Calculated properties

At the optB86b-vdW level, an antiparallel PtSe2 homobilayer with the stacking sequence AbC CbA (in-plane lattice strained -2% along both axes, site letters run upward, cations lowercase and anions uppercase) (remark: not checked against measurements; sensitive to the choice of valence shells) shows an energy relative to AbC AcB stacking of 110.59 meV per unit cell and an interlayer spacing between the facing atomic planes of 3.752 Å.

According to optB86b-vdW, single-layer HfS2 capped with an oppositely oriented PtSe2 monolayer in the AbC BaC arrangement (sites labeled bottom to top, uppercase for anions and lowercase for cations, strained to the same lattice parameter) (remark: not checked against measurements; sensitive to the choice of valence shells) has an energy relative to AbC AcB stacking of 15.17 meV per unit cell and an interlayer spacing between the facing atomic planes of 3.082 Å.

At the LDA level, antiparallel 2L PtS2 at the AbC AcB → AbC BaC sliding midpoint (in-plane lattice strained +4% along both axes, site letters run upward, cations lowercase and anions uppercase) (remark: not checked against measurements) shows an energy relative to AbC AcB stacking of 31.92 meV per unit cell and an interlayer spacing between the facing atomic planes of 2.671 Å.

At the LDA level, an antiparallel bilayer of SnS2 on HfS2 in AbC CbA stacking (sites labeled bottom to top, uppercase for anions and lowercase for cations, strained to the same lattice parameter) (remark: not checked against measurements) shows an energy relative to AbC AcB stacking of 67.98 meV per unit cell, an interlayer spacing between the facing atomic planes of 3.477 Å and an electrostatic potential step (vacuum above minus below) of 97.5 mV.